- alpha-yttrium fluorosulfide (P4/nmm): TASK calculated TASK lowest direct band gap minus fundamental band gap 0.00 eV
- triclinic GaZn$_2$Se$_3$Br (P1): TASK calculated TASK lowest direct band gap minus fundamental band gap 0.00 eV
- tetragonal PaON (P4/nmm): TASK calculated TASK lowest direct band gap minus fundamental band gap 0.56 eV
- ZnAl2Rh2O7 (R3m): TASK calculated TASK lowest direct band gap minus fundamental band gap 0.20 eV
- Ba2YVO6 (Fm-3m): TASK calculated TASK lowest direct band gap minus fundamental band gap 0.05 eV
- tetragonal thorium nitride bromide (P4/nmm): TASK calculated TASK lowest direct band gap minus fundamental band gap 0.23 eV
- orthorhombic MgY$_2$BaO$_5$ (Immm): TASK calculated TASK lowest direct band gap minus fundamental band gap 0.00 eV
- orthorhombic YTeBr (Pmmn): TASK calculated TASK lowest direct band gap minus fundamental band gap 0.21 eV
- delafossite-type copper tantalum nitride: TASK calculated TASK lowest direct band gap minus fundamental band gap 0.28 eV
- SrCaZn2F8 (I-4): TASK calculated TASK lowest direct band gap minus fundamental band gap 0.00 eV
- alpha-LiAlO2 (R-3m): TASK calculated TASK lowest direct band gap minus fundamental band gap 0.12 eV
- rhombohedral yttrium borate (R$\bar{3}$c): TASK calculated TASK lowest direct band gap minus fundamental band gap 0.00 eV
- orthorhombic GaTeCl (Pnnm): TASK calculated TASK lowest direct band gap minus fundamental band gap 0.14 eV
- tetragonal LiSiBO$_4$ (I$\bar{4}$): TASK calculated TASK lowest direct band gap minus fundamental band gap 0.44 eV
- cubic Ba$_2$Rb$_2$Te$_3$ (I2$_1$3): TASK calculated TASK lowest direct band gap minus fundamental band gap 0.00 eV
- cubic perovskite cesium calcium chloride (Pm$\bar{3}$m): TASK calculated TASK lowest direct band gap minus fundamental band gap 0.20 eV
- monoclinic WYN$_3$ (Cc): TASK calculated TASK lowest direct band gap minus fundamental band gap 0.38 eV
- cubic sodium hexafluoroscandate (Fm$\bar{3}$m): TASK calculated TASK lowest direct band gap minus fundamental band gap 0.00 eV
- cubic yttrium oxyfluoride (F$\bar{4}$3m): TASK calculated TASK lowest direct band gap minus fundamental band gap 0.05 eV
- trigonal sodium hexachlorotitanate (P$\bar{3}$1m): TASK calculated TASK lowest direct band gap minus fundamental band gap 0.00 eV
- C40 CrSi2 (P6222): TASK calculated TASK lowest direct band gap minus fundamental band gap 0.24 eV
- B20 osmium monosilicide: TASK calculated TASK lowest direct band gap minus fundamental band gap 0.06 eV